Co3 Fe1 Zr4 in I4/mmm was studied in PBEsol+DMFT, where its largest paramagnetic-state d-shell local moment at long times equals 0.682 μB, its instantaneous d-shell moment (maximum over sites) equals 1.787 μB and its quasiparticle mass enhancement factor m*/m$_{b}$ equals 1.904. Within r2SCAN, the (10$\bar{1}$1) surface plane of Mo4 Ti1 in R$\bar{3}$m (11.0 Å thick layer) is found to have a work function of 3.51 eV.